DFT results

| formula | symmetry | functional | mean electron mass [electron masses] |
|---|---|---|---|
| Ga3Al4As7 | R3m | DFT-LDA | 0.06 |